{"compound": "alpha-Sm", "space_group": "R-3m", "method": "LDA", "remark": "4f moments left out", "spin moment per Sm atom [Bohr magnetons]": 0.00, "expt.": "ordered moment 0.1 μB (rhombohedral, for Sm)"}
{"compound": "rock-salt SmS", "system": "4f electrons treated as valence", "method": "B3LYP", "spin moment per Sm atom [Bohr magnetons]": 5.87}